First-principles data

[DFT-PBEsol] SrY2F8 (C2) (remark: doubtful): hole effective mass (harmonic mean over directions) = 2.674 m₀
[DFT-PBEsol] KScSeTe (R3m): hole effective mass (harmonic mean over directions) = 0.299 m₀, G_Hill = 23.42 GPa, modulus of elasticity (Hill average) = 58.30 GPa, elastic constant C11 = 73.05 GPa, elastic constant C12 = 20.49 GPa
[DFT-r2SCAN] Mg6STe5 (C2/m) (remark: doubtful): hole effective mass (harmonic mean over directions) = 0.549 m₀
[DFT (LDA)] K2MgSnTe4 (I-42m): hole effective mass (harmonic mean over directions) = 0.546 m₀